Formula	Case	Method	Remark	Result
layered hexagonal (held flat) GaN with Y on 33.3% of the cation sites	clamped to the wurtzite phase's (0001) plane at -1% biaxial strain, one quasi-random Ga32Y16N48 cell	r2SCAN+rVV10	-	average volume per cation 26.18 Å3; c/a 1.589; average biaxial film stress σ_f (compressive negative) -14.2 GPa
polar orthorhombic (Pca21) ZrO2 with Si on 6.25% of the cation sites	(111) film at +1% biaxial strain, one quasi-random Zr30Si2O64 cell, uniform polarization reversal with the polar and spacer layers swapping roles	r2SCAN+rVV10	the polar phase is strongly distorted	transition-state cell volume normalized per cation site 34.07 Å3; theoretical energy gap (at the transition state) 4.38 eV
tetragonal Hf0.5Zr0.5O2 (P42/nmc) whose cation sites are 6.25% La and 3.12% Ge and whose O sites are 1.56% vacant for charge compensation	0 GPa, Zr15Hf14La2GeO63 quasirandom supercell, single configuration	r2SCAN+rVV10	-	average volume per cation 33.84 Å3
tetragonal polymorph of ZrO2 (P42/nmc) with 12.5% of its cation sites taken by La and 12.5% by Ta	0 GPa, Zr24La4Ta4O64 quasirandom supercell, single configuration	r2SCAN+rVV10	-	average volume per cation 34.95 Å3
antipolar orthorhombic (Pbca) HfO2 with Sr on 3.12% of the cation sites and compensating vacancies on 1.56% of the O sites	clamped to the polar phase's (001) plane at -3% biaxial strain, in its own lowest orientation, one quasi-random Hf31SrO63 cell	r2SCAN+rVV10	-	average volume per cation 32.73 Å3; average biaxial film stress σ_f (compressive negative) -4.2 GPa
(In, Nb):HfO2, antipolar orthorhombic Pbca, In/(all cations) = 6.25%, Nb/(all cations) = 6.25%	0 GPa, Hf28In2Nb2O64 quasirandom supercell, single configuration	r2SCAN+rVV10	-	average volume per cation 32.84 Å3
polar orthorhombic (Pca21) Hf0.5Zr0.5O2 with Nd on 18.8% of the cation sites and compensating vacancies on 4.69% of the O sites	0 GPa, Hf13Zr13Nd6O61 quasirandom supercell, single configuration	r2SCAN+rVV10	the polar phase is strongly distorted	average volume per cation 35.02 Å3; mean anion polar displacement (fluorite reference) 0.161 angstrom
polar orthorhombic (Pca21) ZrO2 with Sc on 6.25% of the cation sites and compensating vacancies on 1.56% of the O sites	coherent with the (001) plane of the polar phase at -1% biaxial strain, in its own most stable orientation, one SQS supercell (Zr30Sc2O63)	r2SCAN+rVV10	-	average volume per cation 33.44 Å3; average biaxial film stress σ_f (compressive negative) -4.6 GPa
polar orthorhombic (Pca21) HfO2 with Sc on 6.25% of the cation sites and compensating vacancies on 1.56% of the O sites	(111)-oriented film at 0% biaxial strain, single Hf30Sc2O63 special quasirandom structure	r2SCAN+rVV10	-	average volume per cation 33.14 Å3; mean anion polar displacement (fluorite reference) 0.273 angstrom; average biaxial film stress σ_f (compressive negative) 0.1 GPa
charge-compensated Al/Ce co-doped polar orthorhombic HfO2 (Pca2_1) with Al on 6.25% and Ce on 3.12% of cation sites and vacancies on 1.56% of O sites	fully relaxed, one Hf29Al2CeO63 SQS, uniform shift-across (SA) switching path through Pbcm, O passing through the cation planes	r2SCAN+rVV10	includes an atom's hop to another site	transition-state cell volume normalized per cation site 32.06 Å3; theoretical energy gap (at the transition state) 1.98 eV
ZnO with the flat-layer hexagonal structure, held unbuckled	in-plane cell vectors of the wurtzite phase's (0001) plane scaled by +1% biaxial strain	r2SCAN+rVV10	-	average volume per cation 21.83 Å3; c/a 1.458; average biaxial film stress σ_f (compressive negative) -16.3 GPa
wurtzite AlN with 4.17% B on the cation sublattice	(0001) film, in-plane biaxial strain +3%, a single quasi-random Al46B2N48 configuration, best (lowest) unconstrained path found for reversing P in 48 f.u.	r2SCAN+rVV10	-	transition-state cell volume normalized per cation site 21.36 Å3; c/a at the transition state 1.541; theoretical energy gap (at the transition state) 4.04 eV